Computed values

[PBE0-D3(BJ) on r2SCAN+rVV10 geometries] hydrogenated amorphous Si network (H₁₂Si₁₀₈) in which 10% of the atoms are H, reaction Si-Si + HF → Si-F + H-Si of one molecule with one Si-Si bond, for cleavage of one 2.45 Å bond selected for a low saddle-point energy, between the attacked Si (bonded to 4 Si) and the leaving Si (bonded to 4 Si, at 102°, 114° and 118° to the bond) (remark: a learned potential made the glass; the highest of 4 saddles; a higher saddle may lie on the way): calculated gap of the cell at Γ (at the transition state) = 2.17 eV
[PBE0-D3(BJ) on r2SCAN+rVV10 geometries] organosilicate glass (SiCOH) with two methyl groups to three Si (modelled as Si27C18O45H54), reaction Si-CH3 + HF → Si-F + CH4 of one molecule with one Si-CH3 bond, at one 1.84 Å bond picked for a low product, with the attacked Si bonded to 3 O and 1 C, and the leaving C to 3 H and 1 Si at angles of 107°, 112° and 113° to the bond (remark: the glass is a bond-switching model): calculated gap of the cell at Γ (before the molecule comes) = 7.91 eV, calculated gap of the cell at Γ (with the molecule beside it, before it reacts) = 7.93 eV, calculated gap of the cell at Γ (at the transition state) = 7.86 eV, calculated gap of the cell at Γ (in the product) = 7.96 eV
[PBE0-D3(BJ) on r2SCAN+rVV10 geometries] amorphous GeS2, reaction Ge-S + HF → Ge-F + H-S of one molecule with one Ge-S bond, at one 2.27 Å bond picked as typical, with the attacked Ge bonded to 4 S, and the leaving S to 2 Ge at an angle of 82° to the bond (remark: a learned potential made the glass): calculated gap of the cell at Γ (before the molecule comes) = 3.00 eV, calculated gap of the cell at Γ (with the molecule beside it, before it reacts) = 2.93 eV, calculated gap of the cell at Γ (at the transition state) = 3.04 eV, calculated gap of the cell at Γ (in the product) = 2.99 eV
[PBE0-D3(BJ) on r2SCAN+rVV10 geometries] glassy Hf₂Si₂O₅N₂, reaction Si-O + HF → Si-F + H-O of one molecule with one Si-O bond, at one 1.59 Å bond picked as typical, with the attacked Si bonded to 2 O and 2 N, and the leaving O to 1 Si and 1 Hf at an angle of 171° to the bond (remark: a learned potential made the glass; the attacked bond doesn't fully break): calculated gap of the cell at Γ (at the transition state) = 4.85 eV, calculated gap of the cell at Γ (in the product) = 4.86 eV
[PBE0-D3(BJ) on r2SCAN+rVV10 geometries] amorphous hydrogenated silicon carbonitride (a-SiCN:H) containing 39 at.% hydrogen (Si₃₆N₂₂C₂₈H₅₄ model), reaction Si-N + HF → Si-F + H-N of one molecule with one Si-N bond, one typical scissile bond (1.72 Å), attack at Si bearing 3 N and 1 C, leaving-group N attached to 1 H and 2 Si at 118° and 128° to the scissile bond (remark: the glass is a bond-switching model): calculated gap of the cell at Γ (before the molecule comes) = 5.67 eV, calculated gap of the cell at Γ (with the molecule beside it, before it reacts) = 5.70 eV, calculated gap of the cell at Γ (in the product) = 5.74 eV
[r2SCAN+rVV10] borophosphosilicate glass (BPSG) with 3 B and 2 P atoms per 14 Si atoms (Si₂₈B₆P₄O₇₅ cell), reaction B-O + HCl → B-Cl + H-O of one molecule with one B-O bond, at one 1.37 Å bond chosen for a low-energy saddle point, where the B under attack has 3 O neighbours and the leaving O has 1 B and 1 Si, its other bond lying at 127° to this one (remark: the glass is a bond-switching model): calculated gap of the cell at Γ (before the molecule comes) = 5.78 eV, calculated gap of the cell at Γ (with the molecule beside it, before it reacts) = 5.78 eV
[PBE0-D3(BJ) on r2SCAN+rVV10 geometries] glassy Si₄O₅N₂, reaction Si-O + NH3 → Si-NH2 + H-O of one molecule with one Si-O bond, for one representative 1.62 Å Si–O bond, attacked Si coordinated by 3 O and 1 N, leaving O by 2 Si, Si–O–Si angle 124° (remark: a learned potential made the glass; the attacked bond doesn't fully break): calculated gap of the cell at Γ (at the transition state) = 5.93 eV, calculated gap of the cell at Γ (in the product) = 6.68 eV
[PBE0-D3(BJ) on r2SCAN+rVV10 geometries] glassy Zr₂Al₂O₇, reaction Al-O + NH3 → Al-NH2 + H-O of one molecule with one Al-O bond, single typical site, bond length 1.85 Å, target Al coordination: 6 O, leaving O coordination: 2 Al and 1 Zr, angles to the bond at O: 111°, 114° (remark: a learned potential made the glass; the attacked bond doesn't fully break): calculated gap of the cell at Γ (at the transition state) = 5.99 eV, calculated gap of the cell at Γ (in the product) = 5.93 eV
[PBE0-D3(BJ) on r2SCAN+rVV10 geometries] amorphous InGaZnO4, reaction Ga-O + HF → Ga-F + H-O of one molecule with one Ga-O bond, at one 2 Å bond picked for a low transition state, with the attacked Ga bonded to 5 O, and the leaving O to 2 Ga and 2 In at angles of 93°, 100° and 121° to the bond (remark: a learned potential made the glass): calculated gap of the cell at Γ (before the molecule comes) = 3.34 eV
[PBE0-D3(BJ) on r2SCAN+rVV10 geometries] a-BN (sp²), reaction B-N + H2 → B-H + H-N of one molecule with one B-N bond, at a typical 1.45 Å bond making B–N–B angles of 116° and 130°, target B bonded to 3 N, leaving N to 3 B (remark: the glass is a bond-switching model; the attacked bond doesn't fully break): calculated gap of the cell at Γ (at the transition state) = 4.24 eV, calculated gap of the cell at Γ (in the product) = 4.22 eV
[PBE0-D3(BJ) on r2SCAN+rVV10 geometries] fluorinated silicate glass (SiOF) containing 7 at.% F (Si₃₆F₈O₆₈ cell), reaction Si-O + H2O → Si-OH + H-O of one molecule with one Si-O bond, attack at the Si of one SiO4 unit, 1.63 Å bond taken as typical, leaving O shared by 2 Si with a bridging angle of 130° (remark: the glass is a bond-switching model): calculated gap of the cell at Γ (before the molecule comes) = 8.47 eV, calculated gap of the cell at Γ (with the molecule beside it, before it reacts) = 8.20 eV, calculated gap of the cell at Γ (at the transition state) = 8.37 eV, calculated gap of the cell at Γ (in the product) = 8.09 eV
[PBE0-D3(BJ) on r2SCAN+rVV10 geometries] glassy ZrSiO₄, reaction Zr-O + H2O → Zr-OH + H-O of one molecule with one Zr-O bond, one site selected for a low-lying product, d(Zr–O) = 2.02 Å, ∠Zr–O–Zr = 92° and 159° involving this bond, attacked Zr with 6 O neighbors, leaving O with 3 Zr (remark: a learned potential made the glass; the attacked bond doesn't fully break; a higher saddle may lie on the way): calculated gap of the cell at Γ (at the transition state) = 6.17 eV
[PBE0-D3(BJ) on r2SCAN+rVV10 geometries] amorphous Al2O3, reaction Al-O + H2 → Al-H + H-O of one molecule with one Al-O bond, at one 1.83 Å bond picked as typical, with the attacked Al bonded to 5 O, and the leaving O to 3 Al at angles of 98° and 107° to the bond (remark: a learned potential made the glass): calculated gap of the cell at Γ (before the molecule comes) = 6.29 eV, calculated gap of the cell at Γ (with the molecule beside it, before it reacts) = 6.36 eV, calculated gap of the cell at Γ (at the transition state) = 5.64 eV, calculated gap of the cell at Γ (in the product) = 6.37 eV
[PBE0-D3(BJ) on r2SCAN+rVV10 geometries] Si₄₀C₄₄H₆₀ model of a-SiC:H at 42 at% H, reaction Si-C + H2O → Si-OH + H-C of one molecule with one Si-C bond, attack at Si bearing 1 H and 3 C, at one 1.92 Å bond selected for a low-energy TS, leaving C attached to 4 Si with its other bonds at 82°, 110° and 130° to this one (remark: the glass is a bond-switching model): calculated gap of the cell at Γ (before the molecule comes) = 4.47 eV, calculated gap of the cell at Γ (with the molecule beside it, before it reacts) = 4.45 eV, calculated gap of the cell at Γ (at the transition state) = 4.43 eV, calculated gap of the cell at Γ (in the product) = 4.50 eV
[PBE0-D3(BJ) on r2SCAN+rVV10 geometries] glassy Zn₂SiO₄, reaction Zn-O + H2O → Zn-OH + H-O of one molecule with one Zn-O bond, at one 2.09 Å bond picked for a low product, with the attacked Zn bonded to 4 O, and the leaving O to 1 Si and 2 Zn at angles of 97° and 137° to the bond (remark: a learned potential made the glass): calculated gap of the cell at Γ (before the molecule comes) = 4.85 eV, calculated gap of the cell at Γ (with the molecule beside it, before it reacts) = 4.88 eV, calculated gap of the cell at Γ (in the product) = 4.88 eV
[r2SCAN+rVV10] organosilicate glass (SiCOH) with CH3/Si = 1/3 (Si₃₀C₁₀O₅₅H₃₀ model), reaction Si-CH3 + H2O → Si-OH + CH4 of one molecule with one Si-CH3 bond, for one 1.83 Å Si–C bond selected for low transition-state energy, attacked Si coordinated by 3 O and 1 C, leaving C by 3 H and 1 Si, at 109°, 111° and 113° to the breaking bond (remark: the glass is a bond-switching model): calculated gap of the cell at Γ (before the molecule comes) = 6.27 eV, calculated gap of the cell at Γ (with the molecule beside it, before it reacts) = 5.53 eV, calculated gap of the cell at Γ (at the transition state) = 5.13 eV, calculated gap of the cell at Γ (in the product) = 6.26 eV
[PBE0-D3(BJ) on r2SCAN+rVV10 geometries] amorphous SiOCN with 11% H (modelled as Si40O40N18C10H14), reaction Si-N + HF → Si-F + H-N of one molecule with one Si-N bond, at one 1.77 Å bond picked as typical, with the attacked Si bonded to 1 O, 2 N and 1 C, and the leaving N to 3 Si at angles of 107° and 122° to the bond (remark: the glass is a bond-switching model; the molecule splits at another bond first; the attacked bond doesn't fully break): calculated gap of the cell at Γ (in the product) = 6.48 eV
[r2SCAN+rVV10] glassy HfO₂, reaction Hf-O + HF → Hf-F + H-O of one molecule with one Hf-O bond, for one 2.25 Å Hf–O linkage taken as typical, its attacked Hf having 7 bonds to O and its outgoing O bridging 4 Hf at 94°, 102° and 125° to the linkage (remark: a learned potential made the glass): calculated gap of the cell at Γ (before the molecule comes) = 4.54 eV
[PBE0-D3(BJ) on r2SCAN+rVV10 geometries] low-k organosilicate glass (SiCOH) with a 1:1 CH3:Si ratio (Si₂₂C₂₂O₃₃H₆₆ supercell), reaction Si-CH3 + HF → Si-F + CH4 of one molecule with one Si-CH3 bond, for one representative 1.84 Å Si–C bond, attacked Si coordinated by 3 O and 1 C, leaving C by 3 H and 1 Si, at 110°, 111° and 112° to the breaking bond (remark: the glass is a bond-switching model): calculated gap of the cell at Γ (before the molecule comes) = 7.66 eV, calculated gap of the cell at Γ (with the molecule beside it, before it reacts) = 7.70 eV, calculated gap of the cell at Γ (at the transition state) = 7.58 eV, calculated gap of the cell at Γ (in the product) = 7.66 eV
[PBE0-D3(BJ) on r2SCAN+rVV10 geometries] amorphous Si2N2O, reaction Si-N + NH3 → Si-NH2 + H-N of one molecule with one Si-N bond, at one 1.72 Å bond picked as typical, with the attacked Si bonded to 4 N, and the leaving N to 3 Si at angles of 118° and 128° to the bond (remark: a learned potential made the glass): calculated gap of the cell at Γ (before the molecule comes) = 4.96 eV, calculated gap of the cell at Γ (with the molecule beside it, before it reacts) = 5.18 eV
[r2SCAN+rVV10] glassy Ta₂O₅, reaction Ta-O + H2 → Ta-H + H-O of one molecule with one Ta-O bond, at a typical 2.05 Å bond making Ta–O–Ta angles of 108° and 124°, target Ta bonded to 6 O, leaving O to 3 Ta (remark: a learned potential made the glass): calculated gap of the cell at Γ (before the molecule comes) = 3.69 eV, calculated gap of the cell at Γ (with the molecule beside it, before it reacts) = 3.68 eV
[PBE0-D3(BJ) on r2SCAN+rVV10 geometries] Si₅₂N₅₆H₁₆ supercell representing Si-rich amorphous SiN:H with 13 at% H, reaction Si-Si + H2O → Si-OH + H-Si of one molecule with one Si-Si bond, at one representative 2.5 Å bond, attacked Si coordinated to 3 N and 1 Si, leaving Si coordinated to 3 N and 1 Si at 81°, 109° and 133° to that bond (remark: the glass is a bond-switching model): calculated gap of the cell at Γ (before the molecule comes) = 4.08 eV, calculated gap of the cell at Γ (with the molecule beside it, before it reacts) = 4.09 eV
[PBE0-D3(BJ) on r2SCAN+rVV10 geometries] glassy Si₃N₄, reaction Si-N + NH3 → Si-NH2 + H-N of one molecule with one Si-N bond, at a typical 1.84 Å bond making Si–N–Si angles of 102° and 118°, target Si bonded to 4 N, leaving N to 3 Si (remark: a learned potential made the glass; the highest of 2 saddles; a higher saddle may lie on the way): calculated gap of the cell at Γ (at the transition state) = 4.90 eV
[r2SCAN+rVV10] amorphous hydrogenated silicon carbonitride (a-SiCN:H) containing 21 at.% hydrogen (Si₄₆N₃₂C₂₆H₂₈ model), reaction Si-C + H2O → Si-OH + H-C of one molecule with one Si-C bond, single representative site, bond length 2.08 Å, nearest neighbors 1 H, 1 N and 2 C for the attacked Si and 1 H and 3 Si for the leaving C, whose other bonds lie at 93°, 120° and 138° to the breaking bond (remark: the glass is a bond-switching model; this glass's gap and easiest reactions may be those of defects): calculated gap of the cell at Γ (before the molecule comes) = 1.75 eV, calculated gap of the cell at Γ (with the molecule beside it, before it reacts) = 1.83 eV, calculated gap of the cell at Γ (at the transition state) = 2.43 eV, calculated gap of the cell at Γ (in the product) = 2.60 eV